First-principles data

We ran HSE06 on As on Ga's site with added H near the interface of Al2O3 on As-terminated In0.5Ga0.5As(001) (8.3 Å deep in In0.5Ga0.5As, interface 1, top As-terminated In0.5Ga0.5As(001)/Al2O3 interface) (remark: one site in one model; this method missed its lab check) and found that its isotropic HFCC (75As) of the atom with the largest spin population, charge state 0 is 203.5 MHz.